Ga5 N3 O3 in Pmm2, No. 25
functional: r²SCAN+D3(BJ)
formation energy per atom: -1.25 eV/atom

Ba1 In1 Zn3 in I4mm, No. 107
functional: DFT (LDA)
formation energy per atom: -0.23 eV/atom